Compound	Space group	Method	Remark	Energy of mixing from GaTaO4 and GaNbO4 in the P2/c structure [meV/atom]
monoclinic ordered GaTa0.75Nb0.25O4	C2, No. 5	SG4	doubtful: it includes the strain energy of another functional's geometry	-0.150